First-principles data

When C₆Ta₄TiW (C2/m) (+2.4% biaxial strain in (100), no Poisson relaxation) is calculated with DFT (LDA), the near-Fermi-level density of states (DOS, window half-width ≈ 0.4 eV) is 0.354 states/eV per atom.
We ran RPBE on NbS₃Se₅W₃ (Cm) (remark: doubtful) and found that its near-Fermi-level density of states (DOS, window half-width ≈ 0.4 eV) is 0.267 states/eV per atom.
When N₂TaV (P-6) (shear strain of +5.4% between the [1-100] and [11-20] directions) is calculated with optB88-vdW, the near-Fermi-level density of states (DOS, window half-width ≈ 0.4 eV) is 0.234 states/eV per atom.
We ran DFT (PBE) on C₃GePb₂ (C2/m) and found that its near-Fermi-level density of states (DOS, window half-width ≈ 0.4 eV) is 0.360 states/eV per atom.
When C₃Si₂Ta (P3m1) (under biaxial strain of -0.8% in the (0001) plane) is calculated with DFT (r2SCAN), the near-Fermi-level density of states (DOS, window half-width ≈ 0.4 eV) is 0.194 states/eV per atom, the E_strain is 2.355 meV per atom and the average in-plane stress (tensile positive) is -3.899 GPa.
We ran DFT (PBEsol) on Nb₃O₈V (Cmmm) (-2% [010] uniaxial strain) (remark: not the ground state) and found that its near-Fermi-level density of states (DOS, window half-width ≈ 0.4 eV) is 0.491 states/eV per atom, its spin polarization near the Fermi level is 27.58 %, its E_strain is 5.002 meV per atom and its σ_uniaxial (tensile > 0) is -7.328 GPa.
We ran RPBE on NaSSbTe (Pmm2) (at 6 GPa) (remark: doubtful) and found that its near-Fermi-level density of states (DOS, window half-width ≈ 0.4 eV) is 0.207 states/eV per atom.
When Ba₂Hg₃O₁₄Pd₇ (C2/m) (+2.4% [001] uniaxial strain) is calculated with DFT (PBE), the near-Fermi-level density of states (DOS, window half-width ≈ 0.4 eV) is 0.196 states/eV per atom, the E_strain is 3.483 meV per atom and the σ_uniaxial (tensile > 0) is 3.215 GPa.
When C₂SiTa (Pm) is calculated with DFT (r2SCAN), the near-Fermi-level density of states (DOS, window half-width ≈ 0.4 eV) is 0.316 states/eV per atom.
We ran vdW-DF on H₂OPb₈Sb₄ (I4/mmm) and found that its near-Fermi-level density of states (DOS, window half-width ≈ 0.4 eV) is 0.287 states/eV per atom.
When B₆N₅Sb (Cm) is calculated with r2SCAN+D3(BJ), the near-Fermi-level density of states (DOS, window half-width ≈ 0.4 eV) is 0.072 states/eV per atom.
When FeGeSn (Ima2) (magnetic ordering: ferromagnetic) is calculated with DFT (PBEsol), the near-Fermi-level density of states (DOS, window half-width ≈ 0.4 eV) is 0.575 states/eV per atom, the spin polarization near the Fermi level is -25.69 % and the highest spin moment of any atom is 1.486 μB.
When Al₄In₂N₅Sb (P3m1) (under biaxial strain of +1% in the (0001) plane) is calculated with DFT (LDA), the near-Fermi-level density of states (DOS, window half-width ≈ 0.4 eV) is 0.120 states/eV per atom, the E_strain is 2.850 meV per atom and the average in-plane stress (tensile positive) is 3.166 GPa.
We ran DFT (PBE) on MoN₆Ta₂W₃ (Amm2) and found that its near-Fermi-level density of states (DOS, window half-width ≈ 0.4 eV) is 0.453 states/eV per atom.
When NbO₈Ti₃ (P2/m) is calculated with DFT (PBEsol) (remark: doubtful), the near-Fermi-level density of states (DOS, window half-width ≈ 0.4 eV) is 0.319 states/eV per atom.
When NbS₈W₃ (Cm) (-3% [010] uniaxial strain) is calculated with r2SCAN+D3(BJ), the near-Fermi-level density of states (DOS, window half-width ≈ 0.4 eV) is 0.297 states/eV per atom, the E_strain is 12.49 meV per atom and the σ_uniaxial (tensile > 0) is -7.404 GPa.
When NiS (nickel(II) sulfide) (Fm-3m) is calculated with DFT (LDA), the near-Fermi-level density of states (DOS, window half-width ≈ 0.4 eV) is 0.648 states/eV per atom, the Hill-averaged shear modulus G_H is 57.48 GPa, the VRH Young's modulus is 155.0 GPa, the C11 is 244.1 GPa, the C12 is 118.9 GPa and the C13 is 148.4 GPa.
When AuIn₃Ni₂ (Cccm) (at 2.5 GPa) is calculated with DFT (PBE), the near-Fermi-level density of states (DOS, window half-width ≈ 0.4 eV) is 0.470 states/eV per atom.
When Ag₂CoO₄Sn (C2/m) (AFM, alternating (010) planes) is calculated with DFT (PBE) (remark: doubtful), the near-Fermi-level density of states (DOS, window half-width ≈ 0.4 eV) is 0.250 states/eV per atom.
We ran SCAN on Hf₂O₈TiW (Cmm2) and found that its near-Fermi-level density of states (DOS, window half-width ≈ 0.4 eV) is 0.227 states/eV per atom, its spin polarization near the Fermi level is 87.60 % and its highest spin moment of any atom is 1.176 μB.
When O₆PbRu₂Sr (Pmn2₁) is calculated with DFT (PBE), the near-Fermi-level density of states (DOS, window half-width ≈ 0.4 eV) is 0.529 states/eV per atom and the spin polarization near the Fermi level is -30.11 %.
We ran DFT (PBEsol) on Hf₂N₆VZr₃ (C2) (+1.5% [010] uniaxial strain) and found that its near-Fermi-level density of states (DOS, window half-width ≈ 0.4 eV) is 0.382 states/eV per atom, its E_strain is 2.529 meV per atom and its σ_uniaxial (tensile > 0) is 4.786 GPa.
When C₅GeSi₅Sn (Cm) (under biaxial strain of +1% in the (001) plane) is calculated with GFN1-xTB (tight binding), the near-Fermi-level density of states (DOS, window half-width ≈ 0.4 eV) is 0.186 states/eV per atom.
We ran DFT (PBE) on AlC₄SiTi₆ (P-6m2) and found that its near-Fermi-level density of states (DOS, window half-width ≈ 0.4 eV) is 0.326 states/eV per atom.